Computed values

Calculations on SiHMe3 adsorbed on GaN(0001), with OH on three in four of the top Ga atoms and H2O on the rest (coverage 0.95 per nm², intact) with ωB97M-V//r²SCAN+rVV10 (remark: not checked against measurements; the slab has an unscreened polarization field; the surface is metastable, as it has a lower form) yield a ΔE_ads (negative means binding) of -0.38 eV.

With rev-vdW-DF2, we obtain for SiI3OCH(CH2N(CH3)2)(CH3) adsorbed on Ni/Si-terminated NiSi(111) precovered with 10.4 O per nm² (supercell area of 1.54 nm²) (remark: this method missed its lab check on clean surfaces; the surface itself rearranges; the layer rearranges into a lower form than its reference; an adsorbed state may be short-lived; the layer has a lower arrangement that the search missed; may include a further rebuilding of the surface) a binding energy to the surface (negative if bound) of -2.27 eV.

Calculations on CO adsorbed on Si-terminated NiSi2(111) precovered with 10.4 Si per nm² (1.15 nm² cell) with r²SCAN+rVV10//rev-vdW-DF2 (remark: the same calculation in rev-vdW-DF2 missed its lab check on clean surfaces) yield a binding energy to the surface (negative if bound) of -0.20 eV.

Calculations on AlCl3 adsorbed on Al/Rh-terminated RhAl(110) precovered with 5.9 Cl per nm² (1.01 nm² cell) with RPBE//rev-vdW-DF2 (remark: the same calculation in rev-vdW-DF2 missed its lab check on clean surfaces; an adsorbed state may be short-lived) yield a binding energy to the surface (negative if bound) of 0.52 eV.

With RPBE//rev-vdW-DF2, we obtain for MoF5 adsorbed on Mo(110) already carrying 10.7 O adatoms per square nanometre (supercell area of 1.12 nm²) (remark: the same calculation in rev-vdW-DF2 missed its lab check on clean surfaces; the layer rearranges into a higher form than its reference, and a lower one may exist; an adsorbed state may be short-lived; it may split as it lands; the layer has a lower arrangement that the search missed) a binding energy to the surface (negative if bound) of -0.28 eV and an adsorption energy penalty vs. the clean surface (positive = weaker binding) of 2.34 eV.

With r²SCAN+rVV10//rev-vdW-DF2, we obtain for Al(N(CH3)2)2(Me-amd) adsorbed on Al/Cu-terminated η2-CuAl(001) (axes b < c < a) (Me-amd: N,N'-dimethylacetamidinate) (remark: the same calculation in rev-vdW-DF2 missed its lab check) a binding energy to the surface (negative if bound) of -3.36 eV and an E_f (vs. Al(s), CH4(g), NH3(g), H2(g)) of 4.40 eV.

With r²SCAN+rVV10, we obtain for N2 adsorbed on hydroxylated monoclinic HfO2(001), with 7.6 bridging OH per nm² (coverage 0.95 per nm², intact) (remark: not checked against measurements) a ΔE_ads (negative means binding) of -0.25 eV.

With rev-vdW-DF2//r²SCAN+rVV10, we obtain for Hf(NEtMe)4 adsorbed on fluorinated rutile SnO2(110), with 4.7 terminal F and 4.7 bridging F per nm² (adsorbed without dissociation, 0.58/nm²) (remark: not checked against measurements; a lower structure may have been missed; depends on the slab's thickness; at best metastable, as a reacted form is lower in r2SCAN+rVV10) a ΔE_ads (negative means binding) of -3.33 eV.

With HSE06-D3//r²SCAN+rVV10, we obtain for NiCp2 adsorbed on bare monoclinic ZrO2(-111) (coverage 0.75 per nm², intact) (remark: not checked against measurements) a ΔE_ads (negative means binding) of -1.10 eV.

With r²SCAN+rVV10, we obtain for a freestanding MoSe2 monolayer with adsorbed MoO2Cl2 (adsorbed without dissociation, 0.66/nm²) (remark: not checked against measurements) a ΔE_ads (negative means binding) of -0.43 eV.

With rev-vdW-DF2//r²SCAN+rVV10, we obtain for hexafluorobutadiene adsorbed on hydroxylated bixbyite In2O3(111), with 3.4 bridging OH per nm² (adsorbed without dissociation, 0.56/nm²) (remark: not checked against measurements; electrons probably enter the slab's conduction band, so it's sensitive to the cell and method; a lower structure may have been missed; a bond of the surface opens) a ΔE_ads (negative means binding) of -2.23 eV.

With optB88-vdW//rev-vdW-DF2, we obtain for Si2Cl6 adsorbed on Si-terminated tetragonal MoSi2(112) precovered with 3.0 (Cp) per nm² (supercell area of 1.65 nm²) (remark: the same calculation in rev-vdW-DF2 missed its lab check on clean surfaces; the search may have missed a lower arrangement of the layer) a binding energy to the surface (negative if bound) of -0.85 eV.

Calculations on CO2 adsorption on NH2- and H-covered Si(100)-2×1, one NH2 and one H per dimer, all NH2 on the same side of the row (adsorbed without dissociation, 0.85/nm²) with ωB97M-V//r²SCAN+rVV10 (remark: not checked against measurements; at best metastable, as a reacted form is lower in r2SCAN+rVV10) yield a ΔE_ads (negative means binding) of -0.26 eV.

With rev-vdW-DF2, we obtain for O3* on dmbd-precovered Ru(0001) (1.3 dmbd/nm²) (1.59 nm² cell, dmbd: 2,3-dimethylbutadiene) (remark: this method missed its lab check on clean surfaces; includes a transfer of charge that depends on the cell, and is probably overstated; an adsorbed state may be short-lived; only a state on top of the layer, and a chemisorbed one may have been missed; it may split as it lands) a binding energy to the surface (negative if bound) of -0.81 eV.

Calculations on CoCp2 adsorbed on Ge(100)-(2×1), with one OH and one H on each dimer, and every OH on the same side of the row (coverage 0.78 per nm², intact) with r²SCAN+rVV10 (remark: not checked against measurements; the gap nearly closes, so it's sensitive to the cell and method) yield a ΔE_ads (negative means binding) of -0.67 eV.

Calculations on CH3 adsorbed on the Si-terminated NbSi2(10-12) surface precovered with 15.6 Si atoms/nm² (supercell area of 1.53 nm²) with RPBE//rev-vdW-DF2 (remark: the same calculation in rev-vdW-DF2 missed its lab check on clean surfaces; the surface itself rearranges; the layer rearranges into a lower form than its reference; an adsorbed state may be short-lived; the layer has a lower arrangement that the search missed; the layer is metastable) yield a binding energy to the surface (negative if bound) of -2.42 eV and an adsorption energy penalty vs. the clean surface (positive = weaker binding) of -0.39 eV.

Calculations on NO adsorbed on CH2CHCH2-precovered Ir(111) with 2.9 CH2CHCH2 per nm² (supercell area of 1.03 nm²) with RPBE//rev-vdW-DF2 (remark: the same calculation in rev-vdW-DF2 missed its lab check on clean surfaces) yield a binding energy to the surface (negative if bound) of -1.42 eV and an adsorption energy penalty vs. the clean surface (positive = weaker binding) of 0.12 eV.

With r²SCAN+rVV10, we obtain for SiH2I2 on clean MgO(100) (adsorbed without dissociation, 0.71/nm²) (remark: not checked against measurements) a ΔE_ads (negative means binding) of -1.47 eV.

With RPBE//rev-vdW-DF2, we obtain for RhCl(CO)2 adsorbed on Si-terminated MnP-type RhSi(011) (axes b < a < c) precovered with 7.6 CH3 per nm² (supercell area of 1.58 nm²) (remark: the same calculation in rev-vdW-DF2 missed its lab check on clean surfaces; the surface itself rearranges; the layer rearranges into a higher form than its reference, and a lower one may exist; the search may have missed a lower arrangement of the layer) a binding energy to the surface (negative if bound) of 0.55 eV.

Calculations on EtSH adsorbed on bare tetragonal SrTiO3(001), SrO-ended (coverage 0.83 per nm², intact) with rev-vdW-DF2//r²SCAN+rVV10 (remark: not checked against measurements; the real surface's reconstruction is left out; at best metastable, as a reacted form is lower in r2SCAN+rVV10) yield a ΔE_ads (negative means binding) of -0.59 eV.

With RPBE//rev-vdW-DF2, we obtain for AlH3(N(CH3)3) adsorbed on Al/Ir-terminated IrAl(110) precovered with 3.9 Al per nm² (supercell area of 1.02 nm²) (remark: the same calculation in rev-vdW-DF2 missed its lab check on clean surfaces; the surface itself rearranges) a binding energy to the surface (negative if bound) of -1.17 eV.

Calculations on C2H6 on Rh(100) with optB88-vdW//rev-vdW-DF2 (remark: the same calculation in rev-vdW-DF2 missed its lab check) yield a binding energy to the surface (negative if bound) of -0.36 eV and a formation energy with CH4(g) and H2(g) as reference states of 0.35 eV.

With vdW-DF2, we obtain for PH3 adsorbed on TiN(111) terminated by a complete F layer on the sites of the next N layer (adsorbed without dissociation, 1.08/nm²) (remark: not checked against measurements; an idealized termination) a ΔE_ads (negative means binding) of -0.17 eV.

Calculations on RuCp2 adsorbed on bare β-Mo2N(001) (adsorbed without dissociation, 0.69/nm²) with r²SCAN+rVV10 (remark: this method missed its lab check; partly dissociated, with a bond stretched by over 18%; the surface is metastable, as it has a lower form) yield a ΔE_ads (negative means binding) of -2.60 eV.

Calculations on HfCp(NMe2)3 adsorbed on Si0.5Ge0.5(100), with OH on each dimer's Si and H on its Ge, on alternate sides of the row (coverage 0.82 per nm², intact) with rev-vdW-DF2//r²SCAN+rVV10 (remark: not checked against measurements; one random arrangement of the alloy) yield a ΔE_ads (negative means binding) of -0.95 eV.

With RPBE, we obtain for the MeOH adsorbate on a clean TaC(100) surface (adsorbed without dissociation, 0.78/nm²) (remark: the same calculation in r2SCAN+rVV10 missed its lab check) a ΔE_ads (negative means binding) of -0.31 eV.

With HSE06-D3//r²SCAN+rVV10, we obtain for CF2 adsorbed on diamond(111), with one H on each top C atom (coverage 1.14 per nm², intact) (remark: not checked against measurements) a ΔE_ads (negative means binding) of -0.12 eV.

With optB88-vdW//rev-vdW-DF2, we obtain for AlH3(N(CH3)3) adsorbed on Al/Sc-terminated Al3Sc(111) precovered with 3.0 (Cp) per nm² (2.03 nm² cell) (remark: the same calculation in rev-vdW-DF2 missed its lab check on clean surfaces; the surface itself rearranges; may include a further rebuilding of the surface) a binding energy to the surface (negative if bound) of -1.40 eV.

Calculations on SiH3CH3 adsorbed on Ni-terminated δ-Ni2Si(100) (axes b < a < c) precovered with 22.9 Ni per nm² (supercell area of 1.05 nm²) with r²SCAN+rVV10//rev-vdW-DF2 (remark: the same calculation in rev-vdW-DF2 missed its lab check on clean surfaces; may include the slab's own magnetism; an adsorbed state may be short-lived; it may split as it lands) yield a binding energy to the surface (negative if bound) of -1.84 eV and an adsorption energy penalty vs. the clean surface (positive = weaker binding) of 0.26 eV.

With rev-vdW-DF2, we obtain for hexafluorobutadiene (C4F6) adsorbate on a pristine Pd(111) surface (adsorbed without dissociation, 0.95/nm²) (remark: the same calculation in r2SCAN+rVV10 missed its lab check) a ΔE_ads (negative means binding) of -2.16 eV.

Calculations on CH3O-precovered (7.9 nm⁻²), Si-terminated TaSi2(10-12) with adsorbed SiH3N(CH3)2 (supercell area of 1.53 nm²) with r²SCAN+rVV10//rev-vdW-DF2 (remark: the same calculation in rev-vdW-DF2 missed its lab check on clean surfaces; the surface itself rearranges; the layer rearranges into a lower form than its reference; an adsorbed state may be short-lived; it may split as it lands; the layer has a lower arrangement that the search missed; the search may have missed a lower arrangement of the layer; may include a further rebuilding of the surface) yield a binding energy to the surface (negative if bound) of -0.35 eV.

Calculations on Cu(Me-amd) adsorbed on Al-terminated θ-CuAl2(001) precovered with 16.4 H per nm² (1.46 nm² cell, Me-amd: N,N'-dimethylacetamidinate) with optB88-vdW//rev-vdW-DF2 (remark: the same calculation in rev-vdW-DF2 missed its lab check on clean surfaces; the surface itself rearranges; the layer rearranges into a higher form than its reference, and a lower one may exist; an adsorbed state may be short-lived; it may split as it lands; the search may have missed a lower arrangement of the layer; may include a further rebuilding of the surface) yield a binding energy to the surface (negative if bound) of -4.41 eV and an adsorption energy penalty vs. the clean surface (positive = weaker binding) of 0.07 eV.